DFT results

With PBEsol, we obtain for PtZnF4 (I-4, No. 82) a lowest zone-center optical phonon frequency (negative if imaginary) of 76.51 cm⁻¹.
Calculations on ordered Mg0.75Cd0.25S0.25Se0.25Te0.5 (Cm, No. 8) (at p = 1 GPa) with r2SCAN yield a lowest zone-center optical phonon frequency (negative if imaginary) of 55.83 cm⁻¹, an ε∞ (isotropic average) of 5.043 and a n_avg (long-wavelength limit, mean over directions) of 2.246.